{"formula": "Sn2SSe3", "sg": "#156", "case": "V(S)[0] (site 1 of 2), 36 atoms per supercell, pure elements as reference", "xc": "HSE06+D3(BJ)", "remark": "doubtful: it includes the strain energy of another functional's geometry", "defect formation enthalpy ΔHf [eV]": 1.71}
{"formula": "GaBa5Si2", "sg": "#140", "case": "V(Ba)[0] (13-fold site), 32 atoms per supercell, pure elements as reference", "xc": "r2SCAN meta-GGA", "defect formation enthalpy ΔHf [eV]": 1.43}
{"formula": "CuCaAs", "sg": "#187", "case": "O(i)[0], 24 atoms per supercell, pure elements as reference", "xc": "r2SCAN+D3(BJ)", "defect formation enthalpy ΔHf [eV]": -3.02}
{"formula": "PdLa3", "sg": "#63", "case": "La(Pd)[0], Pd-rich case, periodic cell with 24 atoms", "xc": "HSE06 hybrid DFT", "remark": "doubtful: it includes the strain energy of another functional's geometry", "defect formation enthalpy ΔHf [eV]": 3.11}
{"formula": "Al4Fe5Si", "sg": "#123", "case": "Fe(Al)[0] (14-fold site), 40 atoms per supercell, pure elements as reference", "xc": "r2SCAN meta-GGA", "remark": "doubtful: it includes the strain energy of another functional's geometry", "defect formation enthalpy ΔHf [eV]": 0.77}
{"formula": "CuMg2TeO6", "sg": "#1", "case": "V(O)[0] (site 6 of 6), 30 atoms per supercell, pure elements as reference", "xc": "r2SCAN meta-GGA", "defect formation enthalpy ΔHf [eV]": 3.46}
{"formula": "CuRu2O6", "sg": "#136", "case": "Cu(Ru)[0], 36 atoms per supercell, pure elements as reference", "xc": "GAM", "remark": "doubtful: it includes the strain energy of another functional's geometry", "defect formation enthalpy ΔHf [eV]": 2.49}
{"formula": "GaNa5Ge2", "sg": "#11", "case": "V(Ge)[0] (7-fold site), 32 atoms per supercell, pure elements as reference", "xc": "SevenNet-0+D3(BJ) (machine-learned potential)", "remark": "doubtful: a label or description may not fit the structure that was computed", "defect formation enthalpy ΔHf [eV]": 0.66}
{"formula": "MoHf2N3", "sg": "#187", "case": "N(i)[0], 48 atoms per supercell, pure elements as reference", "xc": "r2SCAN+D3(BJ)", "remark": "doubtful: it includes the strain energy of another functional's geometry", "defect formation enthalpy ΔHf [eV]": 1.74}
{"formula": "CuIrSc2", "sg": "#123", "case": "Sc(Ir)[0], 32 atoms per supercell, pure elements as reference", "xc": "optB88-vdW", "remark": "doubtful: it includes the strain energy of another functional's geometry", "defect formation enthalpy ΔHf [eV]": 3.22}
{"formula": "ScMgS2", "sg": "#166", "case": "S(i)[0], 28 atoms per supercell, pure elements as reference", "xc": "HSE06 hybrid DFT", "remark": "doubtful: it includes the strain energy of another functional's geometry", "defect formation enthalpy ΔHf [eV]": 1.34}
{"formula": "Mo8P5", "sg": "#6", "case": "V(P)[0] (site 3 of 5), Mo-rich case, periodic cell with 26 atoms", "xc": "r2SCAN meta-GGA", "defect formation enthalpy ΔHf [eV]": 1.71}
{"formula": "Ag2BaGeS4", "sg": "#23", "case": "Ag(Ba)[0], 32 atoms per supercell, pure elements as reference", "xc": "vdW-DF-cx", "remark": "doubtful: it includes the strain energy of another functional's geometry", "defect formation enthalpy ΔHf [eV]": 5.61}
{"formula": "SnCu8", "sg": "#139", "case": "Sn(Cu)[0] (next to 10 Cu and 2 Sn), Cu-rich case, periodic cell with 27 atoms", "xc": "BEEF-vdW", "remark": "doubtful: it includes the strain energy of another functional's geometry", "defect formation enthalpy ΔHf [eV]": 1.32}
{"formula": "Hg6CdTe7", "sg": "#1", "case": "Cd(Hg)[0] (site 4 of 6), 28 atoms per supercell, pure elements as reference", "xc": "HSE06 hybrid DFT", "remark": "doubtful: it includes the strain energy of another functional's geometry", "defect formation enthalpy ΔHf [eV]": -0.64}
{"formula": "GaIn3Te2Se2", "sg": "#6", "case": "V(In)[0] (next to 1 Ga, 1 Se and 2 Te), 32 atoms per supercell, pure elements as reference", "xc": "r2SCAN+D3(BJ)", "defect formation enthalpy ΔHf [eV]": 2.37}
{"formula": "AuGaSe2", "sg": "P42/m", "case": "neutral Au-on-Se antisite, 32-atom cell, from the pure elements", "xc": "r2SCAN+D3(BJ)", "defect formation enthalpy ΔHf [eV]": 2.48}
{"formula": "Ag2ZnSnS2Te2", "sg": "Fmm2", "case": "neutral Sn-on-Te antisite, 32-atom cell, from the pure elements", "xc": "HSE06 hybrid DFT", "defect formation enthalpy ΔHf [eV]": 0.74}
{"formula": "AlTi8C4", "sg": "#12", "case": "H(i)[0], 26 atoms per supercell, pure elements as reference", "xc": "r2SCAN meta-GGA", "defect formation enthalpy ΔHf [eV]": -0.55}
{"formula": "Fe3Ir", "sg": "R-3m", "case": "neutral Ir vacancy, 32-atom cell, Fe-rich", "xc": "OFR2", "remark": "doubtful: it includes the strain energy of another functional's geometry", "defect formation enthalpy ΔHf [eV]": 2.33}
{"formula": "La4CaTe5", "sg": "#87", "case": "N(i)[0], 30 atoms per supercell, pure elements as reference", "xc": "PET-OMat-S (machine-learned potential)", "defect formation enthalpy ΔHf [eV]": -1.52}
{"formula": "VTaGe", "sg": "#129", "case": "Vac(Ge)[0], 24 atoms per supercell, pure elements as reference", "xc": "WC", "remark": "doubtful: it includes the strain energy of another functional's geometry", "defect formation enthalpy ΔHf [eV]": 3.44}
{"formula": "FeKSSe", "sg": "#3", "case": "V(K)[0] (site 1 of 2), 48 atoms per supercell, pure elements as reference", "xc": "SCAN+rVV10", "remark": "doubtful: it includes the strain energy of another functional's geometry", "defect formation enthalpy ΔHf [eV]": 3.42}
{"formula": "Al2MnV", "sg": "#123", "case": "He(i)[0], 32 atoms per supercell, pure elements as reference", "xc": "r2SCAN meta-GGA", "remark": "doubtful", "defect formation enthalpy ΔHf [eV]": 4.70}
{"formula": "Ga3InAsSb3", "sg": "#8", "case": "V(Ga)[0] (next to 3 As, 1 Ga, 1 In and 1 Sb), 32 atoms per supercell, pure elements as reference", "xc": "r2SCAN meta-GGA", "defect formation enthalpy ΔHf [eV]": 0.14}
{"formula": "W3Nb", "sg": "#225", "case": "V(Nb)[0], W-rich case, periodic cell with 32 atoms", "xc": "PET-OMat-S (machine-learned potential)", "defect formation enthalpy ΔHf [eV]": 3.96}
{"formula": "VTi10Sb5", "sg": "#5", "case": "Vac(Sb)[0] (next to 10 Ti), 32 atoms per supercell, pure elements as reference", "xc": "MACE-MPA-0 (machine-learned potential)", "defect formation enthalpy ΔHf [eV]": 3.57}
{"formula": "SnInAg5", "sg": "#15", "case": "Sn(In)[0], 28 atoms per supercell, pure elements as reference", "xc": "r2SCAN meta-GGA", "defect formation enthalpy ΔHf [eV]": 0.39}
{"formula": "VAlSrO5", "sg": "#15", "case": "neutral vanadium antisite on the Sr site, 32 atoms per supercell, pure elements as reference", "xc": "r2SCAN+D3(BJ)", "defect formation enthalpy ΔHf [eV]": 3.72}
{"formula": "Ga5InAsSb5", "sg": "#156", "case": "V(Sb)[0] (site 5 of 5), 36 atoms per supercell, pure elements as reference", "xc": "r2SCAN meta-GGA", "defect formation enthalpy ΔHf [eV]": 1.65}
{"formula": "Al2Zn13", "sg": "#166", "case": "V(Zn)[0] (9-fold site), Zn-rich case, periodic cell with 30 atoms", "xc": "HSE06 hybrid DFT", "remark": "doubtful: it includes the strain energy of another functional's geometry", "defect formation enthalpy ΔHf [eV]": 0.39}
{"formula": "MgZn7O8", "sg": "C2", "case": "neutral Zn vacancy (site 4 of 4), 32-atom cell, from the pure elements", "xc": "r2SCAN meta-GGA", "defect formation enthalpy ΔHf [eV]": 6.25}